Calculated properties

the gas-phase dissociation GeH3(hmds) → GeH2(hmds) + H, hmds: bis(trimethylsilyl)amido / r²SCAN-D4//ωB97X-D3(BJ) (remark: not checked against measurements) / 0 K bond dissociation energy: 3.32 eV
gas-phase dissociation SiCpF3 → SiF3 + Cp / CCSD(T)//ωB97X-D3(BJ) (remark: not checked against measurements) / 0 K bond dissociation energy: 3.55 eV
gas-phase dissociation NiH(dmamp) → NiH + dmamp, dmamp: 1-dimethylamino-2-methyl-2-propoxo / r²SCAN-D4//ωB97X-D3(BJ) (remark: not checked against measurements) / 0 K bond dissociation energy: 3.74 eV
gas-phase dissociation Y(vinyl)3 → Y(vinyl)2 + C2H3 / CCSD(T)//ωB97X-D3(BJ) (remark: not checked against measurements) / 0 K bond dissociation energy: 3.54 eV
the gas-phase dissociation Cr(C2Me2)(CO)4 → Cr(C2Me2)(CO)3 + CO, C2Me2: 2-butyne / PBE0-D3(BJ)//ωB97X-D3(BJ) (remark: not checked against measurements; a ground state's spin is unsure) / 0 K bond dissociation energy: 1.91 eV
gas-phase dissociation W(CO)5(PMe3) → W(CO)4(PMe3) + CO / r²SCAN-D4//ωB97X-D3(BJ) (remark: not checked against measurements) / 0 K bond dissociation energy: 2.14 eV
the gas-phase dissociation CuCp(N2) → Cu(N2) + Cp / CCSD(T)//ωB97X-D3(BJ) (remark: not checked against measurements; some of this molecule's thresholds have a large triples correction; a ligand is only loosely held, with no true bond) / 0 K bond dissociation energy: 3.86 eV
gas-phase dissociation YEt2(NH2) → YEt2 + NH2 / CCSD(T)//ωB97X-D3(BJ) (remark: not checked against measurements) / 0 K bond dissociation energy: 4.32 eV
gas-phase dissociation NiF(iPr-amd) → NiF + iPr-amd, iPr-amd: N,N'-diisopropylacetamidinato / PBE0-D3(BJ)//ωB97X-D3(BJ) (remark: not checked against measurements) / 0 K bond dissociation energy: 3.98 eV
gas-phase dissociation LaCl2(OSiMe3) → LaCl2 + OSiMe3 / PBE0-D3(BJ)//ωB97X-D3(BJ) (remark: not checked against measurements) / 0 K bond dissociation energy: 5.56 eV
the gas-phase dissociation Hf(vinyl)(NMe2)3 → Hf(NMe2)3 + C2H3 / r²SCAN-D4//ωB97X-D3(BJ) (remark: not checked against measurements) / 0 K bond dissociation energy: 3.63 eV
gas-phase dissociation Pt(CO)3(SMe2) → Pt(CO)3 + Me2S / ωB97M-V//ωB97X-D3(BJ) (remark: not checked against measurements) / 0 K bond dissociation energy: 0.45 eV
gas-phase dissociation RhCp(vtms)(CO) → Rh(vtms)(CO) + Cp, vtms: vinyltrimethylsilane / ωB97M-V//ωB97X-D3(BJ) (remark: not checked against measurements) / 0 K bond dissociation energy: 3.45 eV
gas-phase dissociation SiMe3(OtBu) → SiMe2(OtBu) + CH3 / CCSD(T)//ωB97X-D3(BJ) (remark: not checked against measurements) / 0 K bond dissociation energy: 3.96 eV
gas-phase dissociation Co(MeCp)H → Co(MeCp) + H / CCSD(T)//ωB97X-D3(BJ) (remark: not checked against measurements) / 0 K bond dissociation energy: 2.99 eV
the gas-phase dissociation TeCl(OSiMe3) → Te(OSiMe3) + Cl / r²SCAN-D4//ωB97X-D3(BJ) (remark: not checked against measurements) / 0 K bond dissociation energy: 2.73 eV
gas-phase dissociation Sn(OH)(iPr-amd) → Sn(OH) + iPr-amd, iPr-amd: N,N'-diisopropylacetamidinato / r²SCAN-D4//ωB97X-D3(BJ) (remark: not checked against measurements) / 0 K bond dissociation energy: 3.45 eV
gas-phase dissociation InCl3(NHMe2) → InCl2(NHMe2) + Cl / CCSD(T)//ωB97X-D3(BJ) (remark: not checked against measurements) / 0 K bond dissociation energy: 4.08 eV
the gas-phase dissociation YCl2(NEt2) → YCl2 + NEt2 / B2GP-PLYP-D3(BJ)//ωB97X-D3(BJ) (remark: not checked against measurements) / 0 K bond dissociation energy: 3.85 eV
gas-phase dissociation Zr(OMe)4(NHMe2) → Zr(OMe)3(NHMe2) + OCH3 / r²SCAN-D4//ωB97X-D3(BJ) (remark: not checked against measurements) / 0 K bond dissociation energy: 4.59 eV
gas-phase dissociation Hf(NHtBu)(OMe)3 → Hf(OMe)3 + NHtBu / B2GP-PLYP-D3(BJ)//ωB97X-D3(BJ) (remark: not checked against measurements) / 0 K bond dissociation energy: 4.38 eV
gas-phase dissociation Sb(NHMe)3 → Sb(NHMe)2 + NHMe / B2GP-PLYP-D3(BJ)//ωB97X-D3(BJ) (remark: not checked against measurements) / 0 K bond dissociation energy: 2.61 eV
gas-phase dissociation RuH(iPr-amd)(CO)2 → RuH(CO)2 + iPr-amd, iPr-amd: N,N'-diisopropylacetamidinato / r²SCAN-D4//ωB97X-D3(BJ) (remark: not checked against measurements) / 0 K bond dissociation energy: 4.23 eV
gas-phase dissociation AsMe2(SiMe3) → AsMe2 + SiMe3 / r²SCAN-D4//ωB97X-D3(BJ) (remark: not checked against measurements) / 0 K bond dissociation energy: 2.65 eV
gas-phase dissociation Fe(acac) → Fe + acac, acac: acetylacetonato / CCSD(T)//ωB97X-D3(BJ) (remark: not checked against measurements; a ground state's spin is unsure) / 0 K bond dissociation energy: 3.57 eV
gas-phase dissociation YCl3(NMe3) → YCl3 + NMe3 / r²SCAN-D4//ωB97X-D3(BJ) (remark: not checked against measurements) / 0 K bond dissociation energy: 1.70 eV
gas-phase dissociation MgCp(OSiMe3) → Mg(OSiMe3) + Cp / ωB97M-V//ωB97X-D3(BJ) (remark: not checked against measurements) / 0 K bond dissociation energy: 3.61 eV
gas-phase dissociation V(O)Et3 → VEt3 + O / PBE0-D3(BJ)//ωB97X-D3(BJ) (remark: not checked against measurements) / 0 K bond dissociation energy: 6.25 eV
reaction WCl5(NiPr2)(g) → WCl4(NiPr2)(g) + Cl(g) / r²SCAN-D4//ωB97X-D3(BJ) (remark: not checked against measurements) / 0 K bond dissociation energy: 2.21 eV
the gas-phase dissociation VCp(OH) → VCp + OH / B2GP-PLYP-D3(BJ)//ωB97X-D3(BJ) (remark: not checked against measurements) / 0 K bond dissociation energy: 5.44 eV
gas-phase dissociation V(NHMe)4 → V(NHMe)3 + NHMe / r²SCAN-D4//ωB97X-D3(BJ) (remark: not checked against measurements) / 0 K bond dissociation energy: 3.24 eV
the gas-phase dissociation Sn(MeCp)2 → Sn(MeCp) + MeCp / PBE0-D3(BJ)//ωB97X-D3(BJ) (remark: not checked against measurements) / 0 K bond dissociation energy: 2.63 eV